{"formula": "amorphous oxide of Ga and Zn in the atomic ratio 5:1", "case": "Ga atom (with a share of the trapped electrons; neighbours O at 1.86, 1.93 and 1.93 Å; nearest metal Ga at 2.46 Å; 1.7 Å from the defect) at an O vacancy with one H 2.1 Å away (charge -1; as H on metal; the missing O was bonded to 3 Ga; the metals nearest to the vacant site are Ga at 1.5 Å, Ga at 1.7 Å, Ga at 2.5 Å, Ga at 3.5 Å and Zn at 3.5 Å)", "xc": "r2SCAN", "remark": "a learned potential made the glass; metals trap two of the electrons", "increase in s-electron count within the atomic sphere relative to the same atom without the defect": 0.10}
{"formula": "non-crystalline In–Ga–Zn oxide with [In]:[Ga]:[Zn] = 2:1:1", "case": "In atom (with a share of the trapped electrons; neighbours O at 2.17, 2.18, 2.20, 2.37 and 2.37 Å; nearest metal In at 2.86 Å; 2.74 Å from the defect) at interstitial H (charge -1; as a hydroxyl; nearest metals Zn at 2.6 Å, Ga at 2.7 Å, In at 2.7 Å, In at 2.7 Å and Zn at 3.1 Å)", "xc": "r2SCAN", "remark": "a learned potential made the glass; it may ionize in a larger cell; metals trap two of the electrons, and in HSE06 such forms are almost never as stable as charge +1", "increase in s-electron count within the atomic sphere relative to the same atom without the defect": 0.10}
{"formula": "non-crystalline In–Ga–Zn oxide with [In]:[Ga]:[Zn] = 1:3:6", "case": "Zn atom (with a share of the trapped electrons; neighbours O at 1.98, 2.01 and 2.16 Å; nearest metal Zn at 2.55 Å; 1.67 Å from the defect) at an O vacancy (charge 0; the missing O was bonded to 1 In, 1 Ga and 2 Zn; nearest metals Zn at 1.6 Å, Zn at 1.7 Å, In at 2.2 Å, Ga at 2.4 Å and Zn at 2.8 Å)", "xc": "r2SCAN", "remark": "a learned potential made the glass", "increase in s-electron count within the atomic sphere relative to the same atom without the defect": 0.07}
{"formula": "amorphous oxide of Ga and Zn in the atomic ratio 1:1", "case": "Ga atom (with a share of the trapped electrons; neighbours O at 1.87, 1.90 and 1.93 Å; nearest metal Ga at 2.71 Å; 1.58 Å from the defect) at an O vacancy (charge 0; the missing O was bonded to 2 Ga and 1 Zn; nearest metals Ga at 1.2 Å, Ga at 1.6 Å, Zn at 2.1 Å, Zn at 2.8 Å and Ga at 3.2 Å)", "xc": "r2SCAN", "remark": "a learned potential made the glass", "increase in s-electron count within the atomic sphere relative to the same atom without the defect": 0.08}
{"formula": "amorphous In-Ga oxide (In:Ga = 1:2)", "case": "Ga atom (with a share of the trapped electrons; neighbours O at 1.85, 1.93 and 2.02 Å; nearest metal Ga at 2.47 Å; 1.75 Å from the defect) at an O vacancy holding one H (charge -1; as H on metal; the missing O was bonded to 2 Ga; nearest metals Ga at 1.4 Å, Ga at 1.7 Å, Ga at 2.6 Å, In at 2.9 Å and In at 3.5 Å)", "xc": "r2SCAN", "remark": "a learned potential made the glass; metals trap two of the electrons, and in HSE06 such forms are almost never as stable as charge +1", "increase in s-electron count within the atomic sphere relative to the same atom without the defect": 0.13}
{"formula": "amorphous oxide of Ga and Zn in the atomic ratio 1:5", "case": "Ga atom (with a share of the trapped electrons; neighbours O at 1.93, 1.96 and 2.03 Å; nearest metal Zn at 2.43 Å; 2.77 Å from the defect) at interstitial H (charge -1; as a hydroxyl; nearest metals Zn at 2.4 Å, Zn at 2.6 Å, Zn at 2.7 Å, Zn at 2.7 Å and Zn at 2.7 Å)", "xc": "r2SCAN", "remark": "a learned potential made the glass; metals trap two of the electrons, and in HSE06 such forms are almost never as stable as charge +1; includes a lasting rearrangement of the glass", "increase in s-electron count within the atomic sphere relative to the same atom without the defect": 0.13}
{"formula": "amorphous Ga2O3", "case": "Ga atom (with a share of the trapped electrons; neighbours O at 1.93, 1.94 and 2.18 Å; nearest metal Ga at 2.45 Å; 2.33 Å from the defect) at an O vacancy (charge 0; the missing O was bonded to 3 Ga; nearest metals Ga at 2.1 Å, Ga at 2.1 Å, Ga at 2.3 Å, Ga at 3.0 Å and Ga at 3.2 Å)", "xc": "r2SCAN", "remark": "a learned potential made the glass", "increase in s-electron count within the atomic sphere relative to the same atom without the defect": 0.17}
{"formula": "non-crystalline In–Ga–Zn oxide with [In]:[Ga]:[Zn] = 3:2:1", "case": "Ga atom (with a share of the trapped electrons; neighbours O at 1.88, 1.91 and 1.94 Å; nearest metal Ga at 2.38 Å; 1.73 Å from the defect) at an O vacancy holding one H (charge -1; as H on metal; the missing O was bonded to 2 In and 2 Ga; nearest metals Ga at 1.6 Å, Ga at 1.7 Å, In at 2.5 Å, In at 2.9 Å and In at 3.5 Å)", "xc": "r2SCAN", "remark": "a learned potential made the glass; metals trap two of the electrons, and in HSE06 such forms are almost never as stable as charge +1; includes a lasting rearrangement of the glass", "increase in s-electron count within the atomic sphere relative to the same atom without the defect": 0.10}
{"formula": "amorphous oxide of In and Zn in the atomic ratio 2:1", "case": "In atom (with a share of the trapped electrons; neighbours O at 2.12, 2.12 and 2.18 Å; nearest metal In at 2.85 Å; 3.11 Å from the defect) at interstitial H (charge -1; as a hydroxyl; nearest metals Zn at 2.4 Å, In at 2.5 Å, Zn at 2.6 Å, In at 2.8 Å and In at 3.1 Å)", "xc": "r2SCAN", "remark": "a learned potential made the glass; metals trap two of the electrons, and in HSE06 such forms are almost never as stable as charge +1; includes a lasting rearrangement of the glass", "increase in s-electron count within the atomic sphere relative to the same atom without the defect": 0.07}
{"formula": "amorphous oxide of In and Zn in the atomic ratio 1:1", "case": "In atom (with a share of the trapped electrons; neighbours O at 2.13, 2.18, 2.22, 2.25 and 2.62 Å; nearest metal Zn at 2.74 Å; 1.96 Å from the defect) at an O vacancy (charge 0; the missing O was bonded to 3 In and 1 Zn; nearest metals Zn at 1.6 Å, In at 2.0 Å, In at 2.0 Å, In at 2.9 Å and In at 3.1 Å)", "xc": "r2SCAN", "remark": "a learned potential made the glass", "increase in s-electron count within the atomic sphere relative to the same atom without the defect": 0.07}
{"formula": "amorphous In-Ga-Zn oxide (In:Ga:Zn = 3:1:1)", "case": "In atom (with a share of the trapped electrons; neighbours O at 2.05, 2.14, 2.26 and 2.26 Å; nearest metal In at 3.01 Å; 1.89 Å from the defect) at an O vacancy (charge 0; the missing O was bonded to 3 In; nearest metals In at 1.7 Å, In at 1.9 Å, In at 2.0 Å, In at 3.6 Å and Zn at 3.7 Å)", "xc": "r2SCAN", "remark": "a learned potential made the glass", "increase in s-electron count within the atomic sphere relative to the same atom without the defect": 0.07}
{"formula": "amorphous oxide of In and Zn in the atomic ratio 1:2", "case": "Zn atom (with a share of the trapped electrons; neighbours O at 2.03, 2.09 and 2.11 Å; nearest metal Zn at 2.42 Å; 4.84 Å from the defect) at an O vacancy holding one H (charge -1; as H on metal; the missing O was bonded to 3 In and 2 Zn; nearest metals In at 1.8 Å, Zn at 2.1 Å, In at 2.3 Å, In at 2.8 Å and Zn at 2.9 Å)", "xc": "r2SCAN", "remark": "a learned potential made the glass; it may ionize in a larger cell; metals trap two of the electrons, and in HSE06 such forms are almost never as stable as charge +1", "increase in s-electron count within the atomic sphere relative to the same atom without the defect": 0.11}
{"formula": "amorphous In-Ga-Zn oxide (In:Ga:Zn = 1:4:1)", "case": "Ga atom (with a share of the trapped electrons; neighbours O at 1.85, 1.87 and 1.92 Å; nearest metal In at 2.67 Å; 1.46 Å from the defect) at an O vacancy holding one H (charge -1; as H on metal; the missing O was bonded to 1 In, 1 Ga and 1 Zn; nearest metals Ga at 1.5 Å, In at 1.8 Å, Zn at 2.3 Å, In at 3.4 Å and Ga at 3.6 Å)", "xc": "r2SCAN", "remark": "a learned potential made the glass; metals trap two of the electrons, and in HSE06 such forms are almost never as stable as charge +1", "increase in s-electron count within the atomic sphere relative to the same atom without the defect": 0.06}
{"formula": "amorphous In-Ga-Zn oxide (In:Ga:Zn = 2:3:1)", "case": "Ga atom (with a share of the trapped electrons; neighbours O at 1.87, 1.89 and 1.93 Å; nearest metal In at 2.69 Å; 1.6 Å from the defect) at an O vacancy (charge 0; the missing O was bonded to 1 In and 2 Ga; nearest metals Ga at 1.6 Å, In at 1.7 Å, Ga at 2.8 Å, Ga at 3.2 Å and Ga at 3.6 Å)", "xc": "r2SCAN", "remark": "a learned potential made the glass; includes a lasting rearrangement of the glass", "increase in s-electron count within the atomic sphere relative to the same atom without the defect": 0.09}
{"formula": "non-crystalline In–Ga–Zn oxide with [In]:[Ga]:[Zn] = 1:1:2", "case": "In atom (with a share of the trapped electrons; neighbours O at 2.14, 2.20 and 2.21 Å; nearest metal Zn at 2.57 Å; 1.72 Å from the defect) at an O vacancy holding one H (charge -1; as H on metal; the missing O was bonded to 1 In, 1 Ga and 2 Zn; nearest metals In at 1.7 Å, Zn at 2.1 Å, Zn at 2.2 Å, Ga at 2.6 Å and Ga at 3.5 Å)", "xc": "r2SCAN", "remark": "a learned potential made the glass; metals trap two of the electrons, and in HSE06 such forms are almost never as stable as charge +1", "increase in s-electron count within the atomic sphere relative to the same atom without the defect": 0.22}
{"formula": "amorphous oxide of In and Ga in the atomic ratio 1:5", "case": "Ga atom (with a share of the trapped electrons; neighbours O at 1.91, 1.92 and 1.95 Å; nearest metal In at 2.66 Å; 1.57 Å from the defect) at an O vacancy holding one H (charge -1; as H on metal; the missing O was bonded to 1 In and 2 Ga; nearest metals Ga at 1.6 Å, In at 1.7 Å, Ga at 2.2 Å, Ga at 3.3 Å and In at 3.4 Å)", "xc": "r2SCAN", "remark": "a learned potential made the glass; metals trap two of the electrons, and in HSE06 such forms are almost never as stable as charge +1; includes a lasting rearrangement of the glass", "increase in s-electron count within the atomic sphere relative to the same atom without the defect": 0.15}
{"formula": "amorphous In-Ga-Zn oxide (In:Ga:Zn = 5:1:6)", "case": "In atom (with a share of the trapped electrons; neighbours O at 2.05, 2.18 and 2.21 Å; nearest metal In at 2.90 Å; 2.69 Å from the defect) at an O vacancy holding one H (charge -1; as H on metal; the missing O was bonded to 1 In and 2 Zn; nearest metals Zn at 1.9 Å, Zn at 2.0 Å, In at 2.4 Å, In at 2.7 Å and Zn at 2.8 Å)", "xc": "r2SCAN", "remark": "a learned potential made the glass; metals trap two of the electrons, and in HSE06 such forms are almost never as stable as charge +1", "increase in s-electron count within the atomic sphere relative to the same atom without the defect": 0.17}